crystal; system; method; remark; O 1s XPS binding energy shift vs. the mean over O atoms in the defect-free film [eV]
amorphous InGaZnO4 of low density (5.24 g/cm³); "O atom (of a hydroxyl; neighbours Zn at 1.96 Å (which has 4 O), In at 2.13 Å (5 O); H at 0.966 Å; 0.97 Å from the defect) at interstitial H (charge +1; as a hydroxyl; nearest metals Zn at 2.5 Å, In at 2.7 Å, Ga at 3.2 Å, Ga at 3.4 Å and Zn at 3.5 Å)"; HSE06 ΔSCF on r²SCAN geometries; "a learned potential made the glass; without the cell's charged background, about 0.2 eV higher per unit of positive charge"; 1.58